hafnium orthosilicate [Cmmm, orthorhombic] by DFT-LDA -> bulk modulus K 272 GPa
alpha-zinc orthovanadate, biaxially strained by +2.4% in the (100) plane, cell otherwise fixed by r2SCAN meta-GGA -> avg. NN distance rNN 1.808 angstrom, shortest O–X distance (X in the first shell) 1.707 angstrom, longest O bond length in the first coordination shell 2.243 angstrom
LiNbO3-type lithium tantalate, under uniaxial strain of -0.75% in the [11-20] direction by r2SCAN meta-GGA (remark: without LO-TO splitting) -> highest phonon wavenumber at q = 0 (without LO–TO splitting) 919 1/cm
TiTa3Mo4 [Cmm2, orthorhombic], biaxial ε∥ = -0.5%, (010) plane by r2SCAN meta-GGA -> average DOS within approximately ±0.2 eV of the Fermi level 0.888 states/eV per atom, strain energy 0.861 meV atom⁻¹, average in-plane normal stress (+ tensile, − compressive) -1.626 GPa
SrCaAsBr [P4/mmm, tetragonal] by WC (remark: without LO-TO splitting) -> highest phonon wavenumber at q = 0 (without LO–TO splitting) 178 1/cm
ordered Na0.5Li0.5Ta0.5Nb0.5O3 [R3, rhombohedral], biaxial ε∥ = -0.75%, (0001) plane by DFT (PBEsol) -> conduction-band effective mass 1.06 m_0
ordered Sn0.5Ge0.25Si0.25O2 [C2/m, monoclinic] by SevenNet-l3i5 (machine-learned potential) -> lowest optical-branch frequency at the BZ center (negative for an imaginary mode) 122.5 1/cm
InAlO3 [Pm-3m], at 6 GPa by DFT (PBEsol) -> lattice constant a 3.642 angstrom, theoretical density 6.522 g/cm^3, avg. NN distance rNN 1.972 angstrom, shortest O–X distance (X in the first shell) 1.821 angstrom, longest O bond length in the first coordination shell 1.821 angstrom, volume strain εV -2.828 %
rock salt zirconium mononitride [Fm-3m, cubic] by DFT (PBE) -> lattice constant a 4.596 angstrom, theoretical density 7.199 g/cm^3, avg. NN distance rNN 2.298 angstrom, shortest Zr–X distance (X in the first shell) 2.298 angstrom, longest Zr bond length in the first coordination shell 2.298 angstrom; vs measured: a = 4.567 Å (NaCl type), density 7.3 g/cm³ (B1, X-ray)
molybdenum phosphide [P63/mmc, hexagonal] by DFT (PBEsol) (remark: doubtful) -> DOS at the Fermi level 0.458 states/eV per atom
Pb3STe2 [I4/mmm, tetragonal], biaxial ε∥ = +0.8%, (001) plane by DFT (PBE) -> average volume per atom 33.3 Å3/atom
ordered Ba0.5Sr0.5TiO3 [Fm-3m, cubic], [001]–[110] shear strain: +3.38% by WC -> hole effective mass (harmonic mean over directions) 1.231 m_0
Sm11Ni4In9 [Cmmm, orthorhombic] by DFT (PBE) -> average volume per atom 25.1 Å3/atom
CsSrCl3 [Cmcm], -0.75% biaxial strain in the (100) plane by PBEsol+D3(BJ) (remark: doubtful: it relaxed to a cell whose proportions differ from the given one's by over 8%) -> calculated lowest direct band-gap energy E_dir 5.556 eV
Nb4CN3 [Pmm2, orthorhombic] by DFT (PBE) -> average DOS within approximately ±0.2 eV of the Fermi level 0.394 states/eV per atom
rutile titania [P42/mnm, tetragonal], with the lattice vectors of MoO2 by DFT (PBEsol) -> calculated lowest direct band-gap energy E_dir 1.637 eV; vs measured: unstrained TiO2 (rutile, P42/mnm): smallest direct gap 3.2 eV